the 211 MAX phase Hf₂AlC(20-21) surface was studied in PBEsol, where its specific surface energy equals 2.20 J m-2.

Within r2SCAN+U, the (101) surface of Mo₂O₄(P₂O₇) (Pnma) is found to have a specific surface energy of 0.16 J m-2.

the KPd₂Pb₂(100) surface (C2/m) was studied in r2SCAN, where its specific surface energy equals 0.37 J m-2.

Within r2SCAN, the TbFeB(001) surface (P4/nmm) is found to have a specific surface energy of 0.74 J m-2.

the C14 Laves phase KNa₂(21-30) surface was studied in r2SCAN, where its specific surface energy equals 0.19 J m-2.

The (102) surface of PbLu2Se4 (Pnma) was studied in r2SCAN, where its specific surface energy equals 0.61 J m-2.

The (21-34) surface of In3AlO6 (R-3) was studied in r2SCAN, where its specific surface energy equals 1.37 J m-2.

the AsS₂(10-1) surface (P2₁) was studied in r2SCAN+rVV10, where its specific surface energy equals 0.21 J m-2.

the TiCo₄Al₃(100) surface (I4/mmm) was studied in r2SCAN, where its specific surface energy equals 2.31 J m-2.

the Cu₂HfGa(20-23) surface (P6₃/mmc) was studied in r2SCAN (remark: perhaps lowered by a distortion), where its specific surface energy equals 2.03 J m-2.

Within r2SCAN, the Sc₂Fe₃Al(10-11) surface (P6₃/mmc) is found to have a specific surface energy of 1.96 J m-2.

the tetragonal BaTiO₃(211) surface (P4mm) was studied in r2SCAN, where its specific surface energy equals 1.02 J m-2.

the Tl₃TaO₄(11-20) surface (P6₃) was studied in r2SCAN, where its specific surface energy equals 0.16 J m-2.

Within r2SCAN, the Na₂Sn₃O₇(100) surface (Pnma) is found to have a specific surface energy of 0.96 J m-2.

Within r2SCAN+rVV10, the SrOsSi(001) surface (P4/nmm) is found to have a specific surface energy of 0.36 J m-2.

the ErSi(001) surface (Cmcm) was studied in r2SCAN+rVV10, where its specific surface energy equals 1.52 J m-2.

Within r2SCAN+rVV10, the Rb₄PbP₂Se₈(121) surface (Ibam) is found to have a specific surface energy of 0.27 J m-2.

Within r2SCAN, the (111) surface of Zr3Hg (Pm-3n) is found to have a specific surface energy of 1.84 J m-2.

Within r2SCAN, the Zr₅AlSn₂(110) surface (I4/mcm) is found to have a specific surface energy of 1.51 J m-2.

the In₃GaN₄(10-1) surface (Cm) was studied in r2SCAN, where its specific surface energy equals 1.47 J m-2.

Within r2SCAN, the RhSbAs(11-1) surface (P2₁/c) is found to have a specific surface energy of 1.28 J m-2.

The (10-1) surface of SmTi4N6 (C2/m) was studied in r2SCAN, where its specific surface energy equals 0.42 J m-2.

Within r2SCAN, the (10-10) surface of Th6MnHg2 (P-62m) is found to have a specific surface energy of 0.98 J m-2.

the LuWN₂(011) surface (Pnma) was studied in r2SCAN+rVV10, where its specific surface energy equals 2.55 J m-2.

Within r2SCAN, the AgAuF₄(111) surface (I4/mcm) is found to have a specific surface energy of 0.36 J m-2.

The (101) surface of ZnSb2O6 (P42/mnm) was studied in r2SCAN, where its specific surface energy equals 1.43 J m-2.

Within r2SCAN+rVV10, the Pd₅Ge(023) surface (C2/m) is found to have a specific surface energy of 1.74 J m-2.

The (100) surface of Bi2TeSe2 (Pnma) was studied in r2SCAN+rVV10, where its specific surface energy equals 0.24 J m-2.

the wurtzite-derived ZnTiN₂(210) surface was studied in r2SCAN, where its specific surface energy equals 1.81 J m-2.

the SrCaCoN₂(100) surface (C2/m) was studied in r2SCAN, where its specific surface energy equals 0.74 J m-2.

Within r2SCAN, the Gd₃Ni₇B₂(10-13) surface (P6₃/mmc) is found to have a specific surface energy of 1.73 J m-2.

Within PBEsol, the CaAuGa(201) surface (Pnma) is found to have a specific surface energy of 0.95 J m-2.